Q: What does LAK on r²SCAN geometries give for an O atom (bonded to 1 In, 1 Ga and 1 Zn at 1.84 to 2.04 Å) in amorphous InGaZnO4 (cooled at 270 K/ps) (defect-free, quenched sample 1) (remark: such values missed their lab check; a learned potential made the glass)?
A: The C_Q(¹⁷O) is 5.36 MHz.

Task: estimate the LAK on r²SCAN geometries result for an O atom (bonded to 2 In and 3 Zn; to 2 In and 2 Zn without the defect; 3.19 Å from the defect) at an O vacancy (charge 0; the missing O was bonded to 2 In and 2 Zn; nearest metals Zn at 1.7 Å, In at 2.2 Å, In at 2.6 Å, Zn at 3.0 Å and Ga at 3.1 Å) in amorphous phase of In-Ga-Zn-O with 1:1:2 cation stoichiometry (remark: such values missed their lab check; a learned potential made the glass).
Answer: C_Q(¹⁷O) 1.86 MHz

Task: estimate the r2SCAN result for an O atom (bonded to 2 In and 1 Ga at 1.81 to 2.20 Å) in amorphous phase of In-Ga-Zn-O with 4:1:1 cation stoichiometry (pristine, quenched model 3) (remark: such values missed their lab check; a learned potential made the glass).
Answer: C_Q(¹⁷O) -3.54 MHz and EFG tensor asymmetry 0.68

Q: What does r²SCAN with semicore states give for an O atom (bonded to 4 In at 2.10 to 2.27 Å) in amorphous In-Ga-Zn oxide (In:Ga:Zn = 3:1:2) (defect-free, quenched sample 7) (remark: such values missed their lab check; a learned potential made the glass)?
A: The C_Q(¹⁷O) is 2.23 MHz.

Q: What does HSE06 on r²SCAN geometries give for an O atom (bonded to 1 In and 2 Ga; 3.23 Å from the defect) at interstitial H (charge -1; as H on metal; nearest metals Ga at 1.7 Å, Ga at 1.7 Å, Ga at 2.8 Å, Ga at 3.1 Å and Zn at 3.3 Å) in amorphous phase of In-Ga-Zn-O with 2:1:1 cation stoichiometry (remark: such values missed their lab check; a learned potential made the glass; usually not the lowest form at this charge)?
A: The C_Q(¹⁷O) is 5.55 MHz.

Task: estimate the HSE06 on r²SCAN geometries result for an O atom (bonded to 1 Ga and 3 Zn; 3.77 Å from the defect) at interstitial H (charge -1; as a hydroxyl; nearest metals Zn at 2.4 Å, Zn at 2.5 Å, In at 2.6 Å, In at 2.6 Å and In at 2.7 Å) in amorphous phase of In-Ga-Zn-O with 2:1:3 cation stoichiometry (remark: such values missed their lab check; a learned potential made the glass; metals trap two of the electrons, and in HSE06 such forms are almost never as stable as charge +1; includes a lasting rearrangement of the glass).
Answer: C_Q(¹⁷O) -2.54 MHz

Q: What does HSE06 on r²SCAN geometries give for an O atom (bonded to 3 In and 1 Zn at 2.04 to 2.24 Å) in amorphous InZnO_x (In/Zn = 2/1) (pristine, quenched model 1) (remark: such values missed their lab check; a learned potential made the glass)?
A: The C_Q(¹⁷O) is 3.04 MHz.

Task: estimate the LAK on r²SCAN geometries result for an O atom (neighbours Zn at 2.04 Å (which has 4 O), Zn at 2.08 Å (4 O), In at 2.19 Å (4 O), In at 2.20 Å (6 O); 2.49 Å from the defect) at an O vacancy (charge +2; the missing O was bonded to 4 In; nearest metals In at 2.4 Å, In at 2.4 Å, In at 2.5 Å, In at 2.7 Å and Zn at 3.0 Å) in amorphous InZnO_x (In/Zn = 1/2) (remark: such values missed their lab check; a learned potential made the glass; the structure isn't a minimum in HSE06).
Answer: C_Q(¹⁷O) 4.96 MHz and EFG tensor asymmetry 0.45